Crystal, Space group, System, Theory, Remark, Result
SiGeC2, P-4m2, "neutral C vacancy (next to 4 Si), 32-atom supercell, elemental reference states", r²SCAN, -, formation enthalpy 4.94 eV
TaP4, C2/c, "neutral P vacancy (next to 3 P and 1 Ta), Ta-rich limit, 30-atom supercell", GGA-PBEsol, -, formation enthalpy 2.02 eV
MgZn4S5, Imm2, "(100) surface, 5.7 Å film", r²SCAN, -, surface formation energy 0.60 J/m²
CoTiO3, R-3, "(0001) face, 4.6 Å slab", WC, -, electronic DOS in a window of about ±0.2 eV centered on the Fermi energy 0.394 states/eV per atom; spin polarisation near the Fermi level -100 %; maximum atom-resolved spin moment 2.362 μB
SrCaN, P2/m, -, AM05, -, electronic DOS in a window of about ±0.2 eV centered on the Fermi energy 0.275 states/eV per atom
Mg2Cu2SnSb, Pmn21, "(100) surface, 8.7 Å film", r²SCAN+D3(BJ), -, electronic DOS in a window of about ±0.2 eV centered on the Fermi energy 0.361 states/eV per atom
3R-WS2, R3m, "2D slab, 2-layer slab", PBE+D3(BJ), doubtful, E_vac − E_CBM 3.88 eV
HfZrCN, R3m, "neutral N vacancy, 28-atom cell", GGA-PBEsol, -, average outward displacement of the defect's nearest neighbors 0.063 Å; largest host-atom relaxation distance 0.068 Å
SiGe, I-4m2, "neutral Si vacancy (next to 4 Si), in-plane strain: -0.8% biaxial, plane: (001), cell size: 30 atoms, μ_Ge at the Ge-rich limit", GGA-PBEsol, -, formation enthalpy 3.25 eV
BN, -, 2D slab, vdW-DF-C09, -, theoretical widest band gap in the vicinity of the Fermi level 4.595 eV; theoretical E_LUMO − E_HOMO 4.595 eV
Cd5S2SeTe2, Cm, "As substituting for Te (site 2 of 2), 1 in 6", r²SCAN, -, substitution energy 1.33 eV
Al4P2AsSb, R3m, "(11-20) face, 10.1 Å slab", GGA-PBE, -, surface formation energy 0.62 J/m²
BiTaTe4, Pmn2_1, "(1 0 0) face, 7.8 Å slab", GGA-PBEsol, -, surface formation energy 0.29 J/m²
AuCuSn2, P-3m1, -, PET-OMAD-S (machine-learned potential), -, V/N 20.3 A^3/atom
MgZnBr4, P2/m, "2D slab, number of layers: 1", HSE06+D3(BJ), -, E_vac − E_CBM 3.14 eV
B1 VC, -, "neutral interstitial N atom, 32 atoms per supercell", rev-vdW-DF2, -, electronic DOS in a window of about ±0.4 eV centered on the Fermi energy 0.482 states/eV per atom
GaAlN2, R-3m, -, PET-OMAD-S (machine-learned potential), -, V/N 8.8 A^3/atom
MgZnO2, R-3m, -, r²SCAN, -, V/N 9.5 A^3/atom
Ag2ReTcO8, I-4, -, GGA-PBEsol, doubtful: it includes the strain energy of another functional's geometry, mixing energy relative to AgTcO4 and AgReO4 in the I41/a structure 0.067 meV per atom
In4GaSb5, Imm2, -, PET-MAD-S 1.6 (machine-learned potential), -, bulk modulus K 44 GPa
ZrSnS4, P2/m, "2D slab, 2-layer slab", r²SCANh, -, E_vac − E_CBM 6.21 eV
ScAgS2, R3m, "(11-20) surface, 5.5 Å film", GGA-PBEsol, -, E_vac − E_CBM 4.09 eV
Zr2CS MAX phase, -, "substitutional Cl impurity at the S site, 1 of 8 replaced", LDA, -, electronic DOS in a window of about ±0.4 eV centered on the Fermi energy 0.274 states/eV per atom
CuAu-ordered AlGaAs2, -, -, GGA-PBE, -, unit cell dimension a 4.062 Å; cell parameter along the c axis 5.723 Å